Calculated properties

* tungsten(IV) selenide, 2D slab, two monolayers stacked with a 180° twist, selenium above tungsten: DFT-r2SCAN electron affinity 3.70 eV
* WSeTe, 2D slab, parallel bilayer, Se-on-Te stacking: HSE06@PBE (remark: doubtful) electron affinity 2.87 eV